Calculated properties

Crystal & Symmetry & Theory & Remark & Energy of mixing ΔE$_{mix}$ (reference states: La$_2$Ti$_2$SiO$_9$ and La$_2$Ti$_2$GeO$_9$, both in space group C2/m) [meV/atom] \\
\hline
La$_4$Ti$_4$SiGeO$_{18}$ & No. 8 & HISS & doubtful: the cell and its end members may not have kept one structure & -0.803 \\